Simulation summary

Formula & Space group & Functional & Result \\
\hline
AlGaIr2Fe2Hf2 & No. 115 & r2SCAN & average partial charge on hafnium by Bader partitioning 1.65 e; average partial charge on iron by Bader partitioning -0.43 e; average partial charge on iridium by Bader partitioning -2.34 e; average partial charge on gallium by Bader partitioning 0.35 e; average partial charge on aluminum by Bader partitioning 1.90 e \\
C16H24CdN8O8 & P-1 & r2SCAN+rVV10 & electron band mass 5.40 m0 \\
AlGa2Ca & No. 62 & r2SCAN & orbital-resolved DOS at E_F for Ca 3d (eV⁻¹ per Ca atom) 0.20; orbital-resolved DOS at E_F for Ga 4s (eV⁻¹ per Ga atom) 0.018; orbital-resolved DOS at E_F for Ga 4p (eV⁻¹ per Ga atom) 0.28; orbital-resolved DOS at E_F for Al 3p (eV⁻¹ per Al atom) 0.18 \\
TbIr3B2 & P6/mmm & r2SCAN & elastic constant C11 479 GPa; elastic constant C12 130 GPa; elastic constant C13 207 GPa; elastic constant C33 346 GPa; elastic constant C44 137 GPa \\
Ba2O2H2IBr & No. 156 & r2SCAN & splitting of the top two valence bands 0.00 eV \\
Bi2PdSr & No. 63 & r2SCAN+rVV10 & unscreened intraband plasma energy 3.98 eV; minimum unscreened plasma energy over polarizations 2.39 eV; lowest bulk plasmon energy 10.40 eV; localized surface plasmon resonance quality factor −ε_1/ε_2 at 633 nm 0.21; solar energy absorption of an opaque layer 43 %; visible light transmittance of a 10 nm film 40 % \\
RhMn4Zr5 & No. 123 & r2SCAN & volume 18.7 Å3/atom \\
C10H8ClMnN3O2 & No. 2 & r2SCAN+rVV10 & Curie–Weiss temperature -4.4 K \\
Nb3Cl8 & R-3m & r2SCAN+rVV10 & Nb–Cl nearest-neighbor distance 2.43 Å \\
W5V2 & No. 12 & r2SCAN & spectral reflectance R(λ) at 450 nm 54 %; spectral reflectance R(λ) at 550 nm 55 %; spectral reflectance R(λ) at 633 nm 58 %; spectral reflectance R(λ) at 650 nm 58 % \\
BiEu2Ca2AsO & No. 107 & HSE06 & calculated minimum direct energy gap 0.65 eV \\
CaNiO3 & P63/mmc & r2SCAN+U & conduction-band effective mass parallel to the ab plane 1.5 m0; effective mass of electrons along the crystallographic c axis 1.4 m0 \\
Ra2LaBiO6 & R-3 & HSE06 & calculated minimum direct energy gap 3.76 eV; calculated E_g^SOC 3.53 eV; calculated SOC-corrected minimum direct gap 3.80 eV \\
Ga3Zn2 & No. 164 & r2SCAN & volume 17.8 Å3/atom \\
K3P2 & No. 15 & HSE06 & calculated VBM–CBM gap 0.07 eV \\
Ni2Cu3Al & Cmmm & r2SCAN & Ni-site V_zz -2.09 ×10²¹ V/m²; asymmetry parameter of the electric field gradient at Ni 0.58; Ni NQCC (absolute value) 8.20 MHz; Ni NQR frequency ν_NQR (highest line) 4.32 MHz; Al-site V_zz 1.07 ×10²¹ V/m²; asymmetry parameter of the electric field gradient at Al 0.26 \\
Nb2BaN4 & No. 9 & r2SCAN & volume 19.3 Å3/atom \\
IrS2Br & R-3m & r2SCAN & Ir–S nearest-neighbor distance 2.38 Å; S–Br nearest-neighbor distance 2.47 Å \\
Ga7Ag4Cu & No. 164 & r2SCAN & average partial charge on copper by Bader partitioning -0.12 e; average partial charge on silver by Bader partitioning -0.16 e; average partial charge on gallium by Bader partitioning 0.11 e \\
In7Y & No. 225 & r2SCAN & formation energy per atom -0.22 eV atom⁻¹ \\
Pd2LaBa & No. 11 & r2SCAN & D(E_F) 0.63 per eV per atom \\
Co5Si & No. 123 & r2SCAN & real part of the dielectric function at 633 nm -4.2; optical dielectric constant (imaginary part, 633 nm) 21 \\
TaZr3N2 & No. 63 & r2SCAN & plasma frequency 4.01 eV; r.m.s. Fermi speed 5.08 ×10⁵ m/s; product of electrical resistivity ρ and carrier mean free path λ 16.0 ×10⁻¹⁶ Ω m²; min. plasma freq. 3.20 eV; ω_p,max 5.19 eV; product of resistivity and electron mean free path along the most favourable axis 9.55 ×10⁻¹⁶ Ω m² \\
YSi3 & No. 139 & r2SCAN & absorption cross section per particle volume (C_abs/V) for a small sphere immersed in water, 400 to 700 nm 9.2 μm²/μm³; absorption cross section per particle volume (C_abs/V) for a small sphere immersed in water, 700 to 1350 nm 3.7 μm²/μm³ \\